With r²SCAN+rVV10, we obtain for the reaction Hf* + 4 F* + 4 SiBr4(g) → Hf vacancy + HfBr4(g) + 4 SiFBr3(g) at a top Hf atom (originally bonded to 6 F) on amorphous-phase HfOF2 (surface unit cell of 1.39 nm²) (remark: this method missed its lab check on which materials etch; one site of one small amorphous model) an overall reaction energy per removed atom of 1.51 eV.
Calculations on (111) cleavage through a layer of substitutional In on Cu sites in Cu (copper) in #225 (6.03 In atoms/nm² (1 per 3 primitive surface cells), charge-neutral supercell, cleaved between atomic layers 2.06 Å apart) with RPBE on rescaled r²SCAN geometries (remark: not checked against measurements) yield a change in unrelaxed cleavage energy per In atom with respect to the pristine crystal of -0.74 eV, a maximum traction under rigid separation (estimated at the r2SCAN peak-traction opening) of 12.7 GPa and a peak traction change Δσ_max/σ_max,0 relative to the pure crystal (estimated at the r²SCAN peak opening) of -26.4 %.
Calculations on a short-circuited capacitor of tetragonal P4mm PbTiO3 (001) between a SrO-terminated SrRuO3(001) bottom electrode and a Pd(001) top electrode (17 cation planes thick, ending in TiO2, cubic perovskite SrRuO3 and fcc Pd strained to fit the film, abrupt single-domain model, at the top electrode) with TASK on r²SCAN+rVV10 geometries (remark: the same calculation in r2SCAN+rVV10 missed its lab check; sensitive to spin; a band edge is near the Fermi level in r2SCAN+rVV10, so carriers may spill into the film; carriers spilled into the film in r2SCAN+rVV10, so barriers and fields reflect a pinned band edge, not the interface; includes any change in the interface's bonding) yield a switching-induced shift of the electron injection barrier (P away from minus toward the electrode) of 1.06 eV.
Calculations on the etch step (*N)2(*NH)Si(OH) + H2O(g) + H2O(g) → (*N)2Si(OH)2···*NH2 + H2O(g) (H2O adding across the Si-N back bond (to *NH), with a second H2O as the proton's relay) on a-Si3N4 with 4.3 NH2/nm² and 4.3 NH/nm² (Si bound before reaction to one O (1.64 Å) and three N (1.71, 1.79 and 1.86 Å), 1.16 nm² in-plane cell) with r²SCAN+rVV10 (remark: its edge-sharing tetrahedra may be unusually reactive; one patch of a glass that a learned potential made; one site of one small amorphous model; other bonds change too; the surface is metastable, as it has a lower form) yield a ΔE_ZPE (separated reactants → separated products) of 0.12 eV.
With HSE06 ΔSCF, we obtain for an O atom (bonded to 1 H at 0.97 Å, 1 Al at 1.96 Å and 2 In at 2.19 to 2.46 Å; bonded to the added H; 0.5 Å into the amorphous Al2O3 from the interface) at interstitial H (charge +1; 1.2 Å into the amorphous Al2O3 from the interface) in a stack of a-Al2O3-coated a-In3GaZn2O8 (remark: atoms' shifts narrowly missed their lab check; one small model of the interface; includes a wider rearrangement of the stack) a ΔEB(O 1s) referenced to the average line position inside the a-Al2O3 layer without the defect of 1.19 eV.
With r2SCAN meta-GGA, we obtain for interstitial O in amorphous In-Ga oxide (In:Ga = 1:1) (at a site where it rests at charge 0 as a peroxide ion, with O bonded to Ga at 1.91 Å, In at 2.38 Å, and O bonded to In at 2.12 Å, In at 2.13 Å, Fermi level at the conduction band minimum, against ½O2) (remark: a learned potential made the glass; not checked against measurements, and a related check on crystals missed; a single hole may be bound too weakly; one site in one model) a formation energy at charge -1 of 0.45 eV.
Calculations on an O atom (bonded to 3 Ga; 3.09 Å from the defect) at an O vacancy (charge 0; the missing O was bonded to 2 In and 2 Ga; nearest metals Ga at 1.6 Å, Ga at 1.7 Å, In at 2.6 Å, In at 2.8 Å and Ga at 3.4 Å) in amorphous indium-gallium oxide (2:1 In:Ga) with r2SCAN meta-GGA (remark: such values missed their lab check; a learned potential made the glass; includes a lasting rearrangement of the glass) yield a ¹⁷O quadrupolar coupling constant C_Q of 6.60 MHz and a η (EFG) of 0.40.
With G0W0@ωB97X-D3(BJ)//ωB97X-D3(BJ), we obtain for gaseous MnS2 (name: manganese disulfide) (remark: not checked against measurements; spin-contaminated) a binding energy of the occupied level numbered 7 from the HOMO, degenerate sets counted once of 13.4 eV, a binding energy of the occupied level numbered 8 from the HOMO, degenerate sets counted once of 13.6 eV, a binding energy of the occupied level numbered 9 from the HOMO, degenerate sets counted once of 13.7 eV, a binding energy of the occupied level numbered 10 from the HOMO, degenerate sets counted once of 20.3 eV, a binding energy of the occupied level numbered 11 from the HOMO, degenerate sets counted once of 20.7 eV and a binding energy of the occupied level numbered 12 from the HOMO, degenerate sets counted once of 21.5 eV.
Calculations on thermal ALD of W on W(110) using W(C6H6)2 and HCOOH (doses: 10 Pa for 2 s then 100 Pa for 10 s, with 5 s purges) with a mean-field microkinetic model on r²SCAN+rVV10//rev-vdW-DF2 (worse than guessing on published processes) (remark: this model missed its lab check; the model has no sink for the precursor's carbon, so any that stays limits growth; saturation is unsure, as dense layers rebuild the surface; no growth of W, with solid WC favoured; that may be false, as this functional puts deposition too far uphill) yield a net W atom uptake per ALD cycle at 200 °C of 0.00 atoms/nm².
With optB88-vdW//rev-vdW-DF2, we obtain for the reaction Zr(CH3)2* → Zr(CH2)(CH3)* + H* on Si-terminated ZrSi2(021) (axes c < a < b) (remark: the same calculation in rev-vdW-DF2 missed its lab check) an activation energy (Ea) relative to the adsorbed reactant state of 0.81 eV.
With r2SCAN meta-GGA, we obtain for polar orthorhombic (Pca21) ZrO2 with Sc on 3.12% of the cation sites and Cl on 1.56% of the anion sites (fully relaxed at zero stress, one Zr31ScO63Cl special quasirandom structure, uniform switching path that exchanges the polar and spacer layers) (remark: not checked against measurements; another path to the same state is lower) a polarization reversal barrier of 66.3 meV per formula unit.
Calculations on the reactant complex of the gas-phase abstraction Cu(iPr-amd) + O → Cu(CH3CH(CH2)NC(CH3)NCH(CH3)CH3) + OH (triplet; iPr-amd: N,N'-diisopropylacetamidinate) with r²SCAN-D4//ωB97X-D3(BJ) (remark: not checked against measurements) yield a 298 K enthalpy referenced to the isolated reactants of -326.1 kJ/mol.
Calculations on Y on Hf's site in HfO2 in Pca21 (charge +1, spin 1, about C1 symmetry, nucleus: O with 2 Hf at 2.11 to 2.14 Å, 1 O at 2.32 Å and 1 Y at 2.37 Å, 4.39 Å from the atom with the most spin) with HSE06 hybrid DFT (remark: a lower, rearranged state exists; the defect's images may have set the spin's place; the electron may be partly the host's own) yield a PAW-sphere p spin population of the atom of 0.487 electrons.
Calculations on AlI2 adsorbed on Al/Cu-terminated θ-CuAl2(101) with rev-vdW-DF2 (remark: this method missed its lab check) yield a formation energy referenced to solid Al and gas-phase HI and H2 of -3.02 eV.
With LDA on r²SCAN+rVV10 geometries, we obtain for a free-standing (101) slab of tetragonal (P42/nmc) HfO2 with 6 cation layers (indexed on a 3.6 × 3.6 × 5.2 Å cell, with 2 H2O taken up on each face, doped with 2 La for Hf and 1 O vacancy per 45 Å² cell, dopants in the outermost cation layer at the face with the lower vacuum level before doping) (remark: not checked against measurements; includes the doped film's leaving its phase; includes a lasting rearrangement of the host) an energy to incorporate lanthanum from hexagonal La2O3 while expelling monoclinic HfO2 of -0.698 eV per La.
Calculations on the recoil ejection of Ga from the surface of reconstructed OH-terminated a-InGaZnO4 surface (single recoil event of 16.41 eV, Ga knocked outward at 0° to the surface normal, starting 1.74 Å below the highest atom, 4 Ga-O bonds to the substrate, 1.16 nm² supercell at 0 K) with r²SCAN molecular dynamics (remark: a learned potential made the glass) yield an atomic-sphere magnetic moment of the Ga at t = 70.52 fs of 0.01 Bohr magnetons, an atomic-sphere magnetic moment of the Ga at t = 87.02 fs of 0.01 Bohr magnetons, an atomic-sphere magnetic moment of the Ga at t = 105.02 fs of 0.02 Bohr magnetons, an atomic-sphere magnetic moment of the Ga at t = 124.52 fs of 0.07 Bohr magnetons and an atomic-sphere magnetic moment of the Ga at t = 148.52 fs of 0.12 Bohr magnetons.
With LAK on r²SCAN geometries, we obtain for an O atom (bonded to 2 In and 2 Zn at 1.89 to 2.21 Å) in amorphous In-Zn oxide (In:Zn = 2:1) (defect-free, quenched sample 6) (remark: such values missed their lab check; a learned potential made the glass) a ¹⁷O quadrupolar coupling constant C_Q of 2.35 MHz.
Calculations on the bimolecular gas-phase abstraction step O + Zn(CH3)2 → Zn(CH2)(CH3) + OH with CCSD(T)//ωB97X-D3(BJ) yield a ΔH_rxn at 298 K of -5.7 kJ/mol.
Calculations on interstitial hydrogen in amorphous tin zinc oxide (Sn:Zn = 1:2) (independent structural model 2 with 154 atoms) with HSE06 + transition-state theory with r²SCAN prefactors (remark: a learned potential made the glass; the activation energy is too high, to judge by measurements on In-Ga-Zn oxides) yield an activation energy of the defect's diffusivity at charge +1, 100 to 400 °C of 1.19 eV and an Arrhenius pre-exponential of the diffusivity as log10(D0 in cm²/s), q = +1, T = 100–400 °C of -0.1.
Calculations on an O atom (bonded to 3 In, 1 Ga and 1 Zn; to 2 In and 1 Ga without the defect; 3.88 Å from the defect) at an O vacancy (charge +2; the missing O was bonded to 3 In and 1 Zn; nearest metals In at 2.1 Å, In at 2.4 Å, In at 2.7 Å, Zn at 2.8 Å and Zn at 3.4 Å) in amorphous In-Ga-Zn oxide (In:Ga:Zn = 2:1:3) with HSE06 on r²SCAN geometries (remark: such values missed their lab check; a learned potential made the glass; includes a lasting rearrangement of the glass) yield a ¹⁷O quadrupolar coupling constant C_Q of -2.04 MHz.
Calculations on the seventh intermediate in the aqueous oxidation of the Ge-Si bond of Ge(OH)3-SiH3 (a cluster model of SiGe) by peracetic acid with HF (3 further explicit waters, etchant at 1 mol/L, its parts already together, multistep oxidation; at this point: with the bond broken and nothing in its place) with ωB97M-V/SMD//B3LYP-D4 yield an IAO-derived charge of the germanium center of 0.87 e and an intrinsic atomic orbital (IAO) charge of the departing silicon of 1.00 e.
With HSE06 hybrid DFT, we obtain for interstitial Si near the interface of SiO2 on Si(001) (model 3) (2.3 Å into the amorphous SiO2 from interface 1, bonded to 2 O + 2 Si at charge +2, bonded to 3 Si at charge -2) (remark: one site in one model; its depth differs with its charge) a spin-only total magnetic moment of the supercell, charge state -1 of 1 Bohr magnetons, a closest-neighbor bond length of the Si atom, to another Si, charge state -1 of 2.294 angstrom, a q_IAO(Si), charge state -1 of -0.24 e and a largest atomic Hirshfeld spin population, on Si, charge state -1 of 0.42 Bohr magnetons.
Calculations on interstitial hydrogen just below the titanium (0001) surface (H areal density 1.9 nm⁻², energetically preferred site between 2.15 and 4.3 Å deep) with rev-vdW-DF2 (remark: magnetic, but relaxed without spin) yield a perpendicular height of hydrogen measured from the outermost atoms of the clean surface of -3.37 angstrom, a H–Ti NN distance of 2.07 angstrom and a q_Bader(H) of -0.70 e.
With optB86b-vdW on r²SCAN geometries, we obtain for vacancy-mediated Fe diffusion in RuSi (ruthenium monosilicide) in #221 (Ru sublattice, paired with V_Ru, rich limits at the elemental references or the onset of spontaneous vacancy formation, other compounds not considered) (remark: the same calculation in r2SCAN missed its lab check; an upper bound; diffusion in real samples may be far faster) an activation energy of diffusion with equilibrium vacancies, Ru-rich of 4.89 eV and an activation energy of diffusion with equilibrium vacancies, Si-rich of 4.29 eV.
Calculations on a free-standing (111) film of 5 cation layers cut from polar orthorhombic (Pca21) ZrO2 (polar axis c, with 1 HCl taken up on each face per 46 Å² cell) with r²SCAN+rVV10 (remark: not checked against measurements; it may have no barrier to the lower form; only metastable) yield a cation interlayer relaxation Δd_1,2 vs. bulk (counted from the P+ surface) of -1.4 %, a cation interlayer relaxation Δd_2,3 vs. bulk (counted from the P+ surface) of 0.9 % and a cation interlayer relaxation Δd_4,5 vs. bulk (counted from the P+ surface) of 0.3 %.
Calculations on (Zn, Si) co-doped layered hexagonal Al0.67Sc0.33N with 8.33% Zn and 8.33% Si on the cation sites, layers held flat (fully relaxed, single Al24Sc16Si4Zn4N48 SQS) with HSE06 on r²SCAN+rVV10 geometries (remark: not checked against measurements) yield a ΔE relative to wurtzite of 113.3 meV per formula unit.
With DFT (PBEsol), we obtain for Ge migration by the interstitial mechanism in rhombohedral LaAlO3 in R-3c (path: the lowest for long-range travel along one line, charge +4) (remark: rough, as the host's stress is far from linear; a rival form or path lies close; not checked against measurements) a migration volume (positive if pressure raises the barrier) of 3.9 Å3, a biaxial strain sensitivity of the activation energy for migration, (001) plane, tension positive of -65 meV/%, a lower limit over orientations of the slope of hopping barrier versus tensile strain, uniaxial loading along [100] of -128 meV/% and a maximum strain derivative of the migration barrier over orientations, uniaxial stress along [100] (tensile strain positive) of 149 meV/%.
With r²SCAN-D4//ωB97X-D3(BJ), we obtain for the gas-phase dissociative ionization e⁻ + VH(vinyl)3 → V(vinyl)3⁺ (rearranged) + H + 2 e⁻ (remark: not checked against measurements) a 0 K thermochemical limit for the reaction of 8.39 eV.
With r2SCAN meta-GGA, we obtain for an O atom (bonded to 3 Ga; 2.58 Å from the defect) at an O vacancy holding one H (charge +1; as H on metal; the missing O was bonded to 1 In and 3 Ga; nearest metals Ga at 1.9 Å, Ga at 2.1 Å, Ga at 2.5 Å, In at 2.5 Å and Ga at 3.2 Å) in amorphous oxide with a metal composition of In:Ga:Zn = 1:4:1 (remark: such values missed their lab check; a learned potential made the glass) a ¹⁷O quadrupolar coupling constant C_Q of 5.34 MHz and a η (EFG) of 0.12.
Calculations on V_O plus 2 N replacing 2 neighboring O, near the a-Al2O3/a-InGaZnO4 heterointerface (1.2 Å into the a-Al2O3 from interface 1) with HSE06 hybrid DFT (remark: one site in one model; a metastable level; the defect moves or rebonds away from this site; includes a wider rearrangement of the stack; an unsure charge correction; this method missed its lab check) yield an ε(+4/+3) − E_VBM, a-InGaZnO4 of 1.58 eV.
With LAK on r²SCAN geometries, we obtain for MgZnO2:Al (Pmc2₁, No. 26) with Al substituting for 3.12% of the Mg (6.6×10²⁰ cm⁻³) (ordered alloy, neutral dopants in a periodic supercell, undoped r2SCAN lattice parameters, without SOC) (remark: not checked against measurements) an EF − EC (undoped host with the same number of electrons in jellium) of 0.741 eV.
Calculations on a substitutional Mn impurity at the Al site (MnAl) in corundum (aluminum(III) oxide) (charge 0, spin 2, about C1 symmetry, nucleus: Al with 6 O at 1.85 to 1.97 Å, 2.81 Å from the atom with the most spin) with DD-PBE0 on HSE06 geometries yield a local spin population from Voronoi analysis of 0.001 electrons.